Formula  Symmetry  System  Method  Remark  Result  observed
trigonal BaPb$_{2}$Te$_{3}$  P$\bar{3}$m1  (0001) biaxial strain, ε = +1%  DD-r2SCANH  -  onset of strong absorption (10 per μm) 2.342 eV; reflectance at 589 nm 39.26 %; refractive index at 589 nm 4.355; extinction coefficient at 589 nm 0.085; refractive index at 193 nm 0.899; extinction coefficient at 193 nm 1.225  -
orthorhombic Ca$_{2}$Nb$_{2}$SnGe  Cmcm  +1% axial strain in the [010] direction  SCAN+rVV10  -  theoretical band gap 0.00 eV  -
hexagonal ordered Si$_{0.5}$Ge$_{0.5}$  P6$_{3}$mc  -  DFT-LDA  -  theoretical band gap 0.41 eV  Si0.5Ge0.5 (alloy, amorphous): optical gap 1.43 eV (film, hydrogenated a-Si,Ge:H, about 50 at.% Ge, magnetron sputtered, Tauc plot)
SeBr3  Cm  -  vdW-DF  -  volume 35.7 Å³/atom  -
orthorhombic WVTe$_{4}$  Cmm2  -  r2SCAN+rVV10  -  energy of formation -0.18 eV/atom  -
V5Mn3  P4/mmm  -  DFT (PBEsol)  -  density of states within about 0.2 eV of the Fermi level 0.434 states/eV per atom  -
trigonal indium selenide chloride  P3m1  -  PET-OMat-S+D3(BJ) (machine-learned potential)  -  volume 26.4 Å³/atom  -
monoclinic CsRbAgAs  P2$_{1}$/m  -  HSE06 hybrid DFT  -  mean distance from the As site to its 2 nearest neighbours 2.548 Å  -
cubic CaPbSn$_{2}$O$_{6}$  Fm$\bar{3}$m  -  DFT (PBEsol)  -  energy of formation -1.80 eV/atom  -
Sn3Se2Te4  P-3m1  -  HSE06+D3(BJ)  -  theoretical band gap 0.00 eV  -
tetragonal Mn$_{2}$Cu$_{9}$Sb  P4/mmm  -  N12  -  density of states within about 0.4 eV of the Fermi level 0.612 states/eV per atom; spin polarisation near the Fermi level -49.96 %; largest spin moment on one atom 3.467 μB  -
trigonal AlInSi$_{2}$O$_{6}$  P312  -  DFT-LDA  doubtful: the gap is so narrow that the bands may be inverted  hole mass (harmonic mean over directions) 5.390 m_e  -